Calculated properties

Within HSE06, U3PbCs4S12 (Im-3m, #229) is found to have a calculated band gap of 1.28 eV.

AgRb2Br2Cl2 (Pmm2, #25) was studied in r2SCAN+rVV10, where its electrons per atom (filled shells, Cl 3p) equals 5.6 and its band centre from the valence band top (filled shells, Cl 3p) equals -2.20 eV.